{"compound": "P4/nmm LaOF(100) on Pca21 ZrO2(110)", "method": "r2SCAN+rVV10", "work of separation [J/m²]": 1.63, "minimum atom–atom distance between film and substrate [Å]": 2.06, "interface dipole barrier [eV]": -1.33}